{"compound": "(10-10) AlGdNi surface", "space_group": "P-62m, #189", "system": "5.9 Å thin film", "method": "HSE06", "work function [eV]": 2.8}
{"compound": "LaPdTl", "space_group": "P31m, #157", "system": "neutral La-on-Pd antisite (9-fold site), supercell size: 27 atoms", "method": "r²SCAN", "density of states within about 0.4 eV of the Fermi level [states/eV per atom]": 0.649}
{"compound": "In8PdY2", "space_group": "P4/mmm, #123", "system": "Ag atom occupying an In lattice site (site 1 of 3), 1 in every 24 substituted", "method": "PBEsol", "density of states within about 0.4 eV of the Fermi level [states/eV per atom]": 0.363}
{"compound": "(11-20) InScZn surface", "space_group": "P63mc, #186", "system": "8.9 Å thin film", "method": "PBEsol", "density of states within about 0.2 eV of the Fermi level [states/eV per atom]": 0.790}
{"compound": "Nb6VPt", "space_group": "I4/mmm", "system": "(100) surface, 4.6 Å film", "method": "HSE06", "remark": "doubtful: it includes the strain energy of another functional's geometry", "surface energy [J/m2]": 2.4}
{"compound": "CNTi3Zn", "space_group": "P-3m1, #164", "system": "neutral Zn-on-Ti antisite (next to 3 N), 48-atom supercell, elemental reference states", "method": "HSE06", "remark": "doubtful: it includes the strain energy of another functional's geometry", "formation energy [eV]": 2.4}
{"compound": "ordered Sr1.5Ca0.5AuZn3", "space_group": "Pm, #6", "method": "LDA", "density of states within about 0.4 eV of the Fermi level [states/eV per atom]": 0.600}
{"compound": "(100) Cd4PbTe5 surface", "space_group": "Imm2, #44", "system": "4.6 Å thin film", "method": "vdW-DF3-opt2", "remark": "doubtful: it includes the strain energy of another functional's geometry", "surface energy [J/m2]": 0.3}
{"compound": "Ba3NiO4", "space_group": "R-3c, #167", "system": "Ga atom occupying a Ni lattice site, 1 in every 4 substituted", "method": "WC", "net spin moment of the cell [μB]": 5, "largest spin moment on one atom [μB]": 1.167}
{"compound": "(110) beta-platinic oxide surface", "space_group": "Pnnm, #58", "system": "15.9 Å thin film", "method": "BLYP", "remark": "doubtful: it includes the strain energy of another functional's geometry", "surface energy [J/m2]": 1.0}
{"compound": "Cu2MgSnTe4", "space_group": "P-42m, #111", "system": "neutral Cu vacancy, supercell size: 32 atoms", "method": "HSE06", "density of states within about 0.4 eV of the Fermi level [states/eV per atom]": 0.324}
{"compound": "(0001) Co2Ni3Pt surface", "space_group": "R-3m, #166", "system": "6.2 Å thin film", "method": "PBEsol", "net magnetic moment [μB/atom]": 1.1}
{"compound": "In4Ga2AlP7", "space_group": "R3m", "system": "neutral In vacancy (site 4 of 4), 42-atom cell, from the pure elements", "method": "PBEsol", "remark": "doubtful", "formation energy [eV]": 3.8}
{"compound": "In2Ge2O7", "space_group": "Fd-3m", "system": "Pt substituting for In, 1 in 8", "method": "PBEsol", "substitution energy [eV]": 4.2}
{"compound": "ordered Mg0.2Zn0.8S0.6Te0.4", "space_group": "R3m, #160", "system": "B atom occupying a Zn lattice site (site 4 of 4), 25% B-doped", "method": "r²SCAN", "computed gap between filled and empty levels [eV]": 0.000}
{"compound": "Hf2Se3TaTe3", "space_group": "Cm, #8", "system": "neutral Te vacancy (next to 2 Hf and 1 Ta), supercell size: 27 atoms", "method": "optB88-vdW", "density of states within about 0.4 eV of the Fermi level [states/eV per atom]": 0.473}
{"compound": "Co6Fe3Ni4Pd2", "space_group": "Cm, #8", "method": "MACE-MPA-0 (machine-learned potential)", "remark": "doubtful", "energy of mixing from FeCo2Ni2 and FeCo2Pd2 in the R3m structure [meV/atom]": 6.552}
{"compound": "AlCl4F4Rb2Sc", "space_group": "I4/mmm, #139", "method": "LDA", "remark": "doubtful", "mean electron effective mass [m_e]": 7.32}
{"compound": "ordered Mg0.8Zn0.2S0.8Te0.2", "space_group": "Cm, #8", "method": "PBEsol", "lattice constant a [Å]": 7.046, "lattice constant b [Å]": 4.075, "lattice constant c [Å]": 16.66, "density [g/cm³]": 2.935, "mean distance to the nearest neighbour [Å]": 2.439, "mean distance from Te to its 4 nearest neighbours [Å]": 2.626}
{"compound": "Cd3Hg2O6Zn", "space_group": "Cm, #8", "method": "r²SCAN", "mean electron effective mass [m_e]": 0.20}
{"compound": "calcium subnitride (Ca2N)", "space_group": "R-3m, #166", "method": "r²SCAN", "density of states within about 0.4 eV of the Fermi level [states/eV per atom]": 0.269}
{"compound": "As2OS2", "space_group": "P1, #1", "system": "isolated sheet, 1L", "method": "rVV10", "ionization energy [eV]": 5.8}
{"compound": "Co2ZnSi", "space_group": "Cmmm", "method": "r²SCAN", "computed band gap [eV]": 0.0}
{"compound": "Ca2InPdPt", "space_group": "C2, #5", "method": "r²SCAN+SOC", "remark": "doubtful: it includes the strain energy of another functional's geometry", "formation energy [eV/atom]": -0.9}